Simulation summary

When GaZnSbS [Cm] is calculated with PET-OMat-S (machine-learned potential), the V/N is 25.4 Å³/atom.
When PbSnGe2Si8 [P1] (+2.4% biaxial strain in the (010) plane) is calculated with PBEsol (remark: without LO-TO splitting), the highest-frequency Γ mode without LO–TO splitting is 471 cm-1.
We ran DSH on Ag2PtNiO4 [P2/m] (+1.5% uniaxial strain along [010]) and found that its computed direct band gap is 2.507 eV.
When Sn2Ca6NF [Fm-3m] is calculated with r2SCAN, the computed electronic band gap is 0.38 eV.